r2SCAN, initial state alone predicts that tetragonal Ag2MgGeTe4 (I-4) (element: Te) has a mean initial-state estimate of the Te 3d5/2 binding energy of 571.59 eV and a range of the initial-state estimates of Te 3d5/2 over the sites of 0.00 eV.